DFT results

We ran PBEsol on HSE06 geometries on Li on Ga's site next to interstitial Li in β-Ga2O3 [C2/m] (charge 0, spin 1/2, on the Ga site with 4 O at a mean 1.84 Å, about C1 symmetry, nucleus: Ga with 4 O at 1.82 to 1.87 Å, 3.26 Å from the atom with the most spin) (remark: a lower, rearranged state exists; the sign means little, as η is near 1) and found that its ⁶⁹Ga nuclear quadrupole coupling eQV_zz/h is 15.7 MHz.
We ran HSE06+rVV10 on r2SCAN+rVV10 geometries on one Re atom on free-standing monolayer 1T-PtS2 with two S vacancies, one in each face and as close as they can be (remark: the same calculation in r2SCAN+rVV10 missed its lab check; may not be converged; the empty opening is metastable) and found that its transition-state energy for penetration relative to the free atom is -4.30 eV.
When the reaction Rh(MeCp)(chd)* + O* → Rh(cyclo[CH2CHCHCHCHCH])(MeCp)* + OH* on Rh(111) precovered with 7.6 O per nm² (1.57 nm² cell, chd: 1,3-cyclohexadiene) is calculated with harmonic transition-state theory on optB88-vdW//rev-vdW-DF2 (remark: the same calculation in rev-vdW-DF2 missed its lab check on clean surfaces' barriers; includes a transfer of charge that depends on the cell, and is probably overstated; the layer has a lower arrangement that the search missed; the layer rearranges into a higher form than its reference, and a lower one may exist; the search may have missed a lower arrangement of the layer; may be too fast, as any rise to the separated fragments isn't counted), the log10 of the forward rate constant in s⁻¹ at 200 °C, per site at unit coverages is 7.0, the log10 of the forward rate constant in s⁻¹ at 300 °C, per site at unit coverages is 8.0 and the log10 of the forward rate constant in s⁻¹ at 400 °C, per site at unit coverages is 8.7.
We ran RPBE + transition-state theory with a kT/h prefactor on a regular Al-O bond near the interface of Al2SiO5 on GaN(0001) (1.4 Å into the amorphous Al2SiO5 from interface 1, the Ga face, (0001), of GaN against Al2SiO5, total charge 0, reaction: Al-O + H2 → Al-H + H-O) (remark: one path at one site in one model; the bonds that change differ from those named; not checked against measurements) and found that its order of magnitude, log10(k/s⁻¹), of the forward rate with zero-point vibrational energy correction at 125 °C is -17.7, its order of magnitude, log10(k/s⁻¹), of the forward rate with zero-point vibrational energy correction at 400 °C is -5.0, its log10 of the ZPE-corrected reverse rate constant in s⁻¹ at 125 °C is 8.5 and its log10 of the ZPE-corrected reverse rate constant in s⁻¹ at 400 °C is 10.6.
We ran HSE06 on r2SCAN geometries on an H atom (neighbours In at 1.89 Å (which has 5 O), In at 1.95 Å (5 O); nearest O at 2.60 and 2.69 Å) at an O vacancy holding one H (charge -1; as H on metal; the missing O was bonded to 2 In and 1 Ga; nearest metals In at 1.9 Å, In at 2.1 Å, Ga at 2.4 Å, Ga at 3.3 Å and Ga at 3.4 Å) in amorphous oxide with a metal composition of In:Ga:Zn = 3:2:1 (remark: such values missed their lab check, which had only other elements; a learned potential made the glass; it may ionize in a larger cell; metals trap two of the electrons, and in HSE06 such forms are almost never as stable as charge +1) and found that its quadrupolar coupling C_Q(²H) is 0.063 MHz and its asymmetry parameter η of the electric field gradient tensor is 0.15.
We ran RPBE//rev-vdW-DF2 on the step TiBr4* + H* -> TiBr3* + HBr* on Si-terminated C54 TiSi2(111) at 17.6 H per nm² precoverage (periodic surface cell of 1.36 square nanometres) (remark: the layer has a lower arrangement that the search missed; the barrier may be too high, as the path starts above the reactants' lowest state; the surface itself rearranges; the layer rearranges into a higher form than its reference, and a lower one may exist; the search may have missed a lower arrangement of the layer; may include a further rebuilding of the surface; the path's real top is probably higher; only an estimate, as no saddle converged; it binds differently on the clean surface) and found that its TS energy shift, covered minus clean surface, gas-referenced is 1.62 eV.
When an ordered monolayer of the phosphonic acid C6H7O3P (R-PO(OH)2 → RPO3H* + H*, R = phenyl, H* on a surface anion) on bare RuO2(110) (5.1 molecules per nm², 2 per cell) is calculated with BEEF-vdW on rev-vdW-DF2 geometries (remark: this kind of calculation missed its lab check; r2SCAN+rVV10's magnetism here may be an artefact; such changes were mostly too negative; not every molecule is bonded to the surface; protons moved, so the layer isn't quite the equation's product; without spin, though the layer may be magnetic), the Φ_coated − Φ_uncoated is -1.13 eV.
When the surface reaction SiH2CH3(a) → CH3(a) + SiH2(a) on NiSi(010) terminated by both Ni and Si atoms (cell with b < a < c) is calculated with RPBE//rev-vdW-DF2 (remark: a bond is so stretched that an adsorbate may be little more than its pieces), the activation barrier relative to the adsorbed reactant is 0.99 eV.